Calculated properties

AuRuHf2 in #123 by DFT-r2SCAN → density of states at the Fermi level with spin-orbit coupling 0.59 per eV per atom